* SrHfSb2S2 (P4mm): PET-OMat-S (machine-learned potential) formation energy -0.98 eV per atom
* CoNiGeO4 (C2/m, No. 12): PBE+U formation energy -1.66 eV per atom
* NaCl-type tin monosulfide: DFT (LDA) formation energy -0.53 eV per atom [experiment: SnS (Pnma): formation enthalpy = -100 kJ/mol (298 K)]
* GaBP2 (P-6m2, No. 187): rVV10 formation energy 0.44 eV per atom
* BaLaFe2O5 (Pmma, No. 51): PBE+U formation energy -2.60 eV per atom
* NaLaZr2O6 (Fm-3m, No. 225): DFT-r2SCAN (remark: doubtful: it includes the strain energy of another functional's geometry) formation energy -3.39 eV per atom
* MgZrH6 (R-3m): DFT-PBEsol formation energy -0.26 eV per atom
* ordered Mg0.5Zn0.5O (P3m1, No. 156): MACE-MPA-0 (machine-learned potential) formation energy -2.17 eV per atom
* NaH2OCl (Cmcm, No. 63): DFT-PBE (remark: doubtful: it includes the strain energy of another functional's geometry) formation energy -1.34 eV per atom
* Ge2BiSb3Te8 (Cm): DFT-PBE (remark: doubtful: it includes the strain energy of another functional's geometry) formation energy 0.03 eV per atom
* Tm2FeB4 (Ibam, No. 72): DFT-PBE formation energy 0.01 eV per atom
* CaPd2PAs (P4mm, No. 99): DFT-PBE formation energy -0.76 eV per atom
* BiSbSeTe2 (C2/m, No. 12), C2/m-type order, 56% pairs of dissimilar atoms: revPBE (remark: doubtful: it includes the strain energy of another functional's geometry) formation energy -0.20 eV per atom
* Sn2CGe (P-4m2, No. 115): rev-vdW-DF2 formation energy 0.68 eV per atom
* NaCrSSe (R3m, No. 160): PET-OMat-S (machine-learned potential) formation energy -0.88 eV per atom
* TiBiFe2O6 (R3, No. 146): DFT-PBE (remark: doubtful: it includes the strain energy of another functional's geometry) formation energy -1.66 eV per atom
* Pr6MnPt7Cd16 (Fm-3m, No. 225): DFT-PBE formation energy -0.41 eV per atom
* L10 MnGa (P4/mmm, No. 123): DFT-PBEsol (remark: doubtful: it includes the strain energy of another functional's geometry) formation energy -0.12 eV per atom
* CsNaSe (F-43m, No. 216): PBE+D3(BJ)+SOC formation energy -1.04 eV per atom
* Ti5VSn3 (P6_3/mcm, No. 193): DFT-PBE formation energy -0.28 eV per atom
* YGa3 (Pm-3m, No. 221): DFT-PBEsol formation energy -0.58 eV per atom
* ZrSnSe4 (P-4m2, No. 115): DFT-PBE (remark: doubtful: it includes the strain energy of another functional's geometry) formation energy -0.63 eV per atom
* Ir2Cu (I4/mcm): DFT-PBEsol formation energy 0.43 eV per atom
* CaMnBi2 (P4/nmm, No. 129): PW91 (remark: not the ground state; doubtful: it includes the strain energy of another functional's geometry) formation energy -0.21 eV per atom